Simulation summary

With DFT-PBEsol, we obtain for NaRuBiSbO₆ (No. 146) ((0001) biaxial strain, ε = +2.4%) an atomic volume of 13.4 Å^3/atom.

Calculations on MnCo₇ (No. 123) with SevenNet-l3i5 (machine-learned potential) yield an atomic volume of 10.4 Å^3/atom.

With hybrid DFT (HSE06), we obtain for Mn₆NiBi₂ (No. 189) ((10-10) biaxial strain, ε = -3%) a theoretical bandgap of 0.00 eV.

Calculations on IrSn₄ (No. 68) with OFR2 yield a DOS near EF (about ±0.2 eV) of 0.391 states/eV per atom.